C_O with added H near the a-HfO2/a-InGaZnO4 interface, within non-crystalline InGaZnO4, 0.9 Å from interface no. 1 by HSE06 (remark: one site in one model; one charge is only metastable; includes a wider rearrangement of the stack; this method missed its lab check) → (+1/0) charge transition level above the VBM of amorphous InGaZnO4 3.83 eV
wurtzite-type AlN containing 2.08 at.% substitutional arsenic on an anion basis, unstressed, Al48N47As simulation cell, collective (uniform) polarization switching through a layered hexagonal intermediate structure by r2SCAN+rVV10 → transition-state cell volume normalized per cation site 19.82 Å3, c/a at the transition state 1.267, calculated bandgap energy (at the transition state) 3.53 eV